DFT results

* Co₆Er₂O₁₃Sr₄ in Fmmm: PBE+U lattice constant a 7.661 Å, lattice constant b 8.045 Å, lattice constant c 22.29 Å